First-principles data

HfZrSe3Te [P3m1] by vdW-DF3-opt2 -> V/N 26.1 A^3/atom